Computed values

Crystal; Space group; Case; Method; Remark; Result
W5MoN6; P-6m2; -; DFT-PBEsol; -; volume 10.0 Å³/atom
BiSbAs2; R3m; +0.5% uniaxial strain along [1-100]; r2SCAN+D3(BJ); -; "lattice constant a 4.028 Å; lattice constant c 24.06 Å; density 7.105 g/cm³; mean distance to the nearest neighbour 2.743 Å; shortest distance from As to its first shell of neighbours 2.713 Å; longest distance from As to its first shell of neighbours 2.778 Å"
PdCuS2; Pmna; -; DFT-PBEsol; without LO-TO splitting; highest zone-center phonon 395 cm-1
BaSr3H4N4; Imm2; -; DFT (r2SCAN); -; formation energy -0.79 eV/atom